First-principles data

Task: estimate the the study of adsorption in HSE06 (starting from r2SCAN's structures) result for the (0001) surface plane of potassium niobium molybdenum oxide KNb3Mo2O14 (R-3m) (slab: large).
Answer: adsorption energy E_ads of OH calculated with the HSE06 hybrid functional 2.65 eV

Q: What does the study of adsorption in HSE06 (starting from r2SCAN's structures) give for the (001) surface plane of manganese gallium oxide MnGaO3 (P-1) (slab: large)?
A: The adsorption energy E_ads of OH calculated with the HSE06 hybrid functional is 1.52 eV.

Q: What does the study of adsorption in HSE06 (starting from r2SCAN's structures) give for the (10-10) surface plane of thallium vanadium oxide Tl3VO4 (P63) (slab: large)?
A: The adsorption energy E_ads of OH calculated with the HSE06 hybrid functional is 1.95 eV.

Q: What does the study of adsorption in HSE06 (starting from r2SCAN's structures) give for the (101) surface plane of Cu4AgAu3 intermetallic (I4/mmm) (remark: on one of two sides that nearly tie)?
A: The adsorption energy E_ads of OH calculated with the HSE06 hybrid functional is 0.38 eV and the atomic oxygen adsorption energy minus OH adsorption energy with the HSE06 hybrid functional is 1.39 eV.